- the aqueous cleavage of the Si-Cl bond of SiCl2(OH)-Cl by water (helped by HF), 3 further explicit waters, etchant at 1 mol/L, associative path: ωB97M-V/C-PCM//B3LYP-D4 (remark: this method missed its lab check) Gibbs free energy of the reactant complex relative to the separated reactants at 25 °C 18.8 kJ/mol